Computed values

- missing As atom with added H near the Al2O3-on-As-terminated-GaAs(001) interface, 0.7 Å into the GaAs from its upper (001) interface with Al2O3, arsenic-terminated (interface 1): r2SCAN (remark: one site in one model; includes a wider rearrangement of the stack; the defect moves or rebonds away from this site; not checked against measurements) ΔEb (positive if bound) with respect to H_i 7.3 Å deep in the GaAs, EF = E_CBM(GaAs) 2.19 eV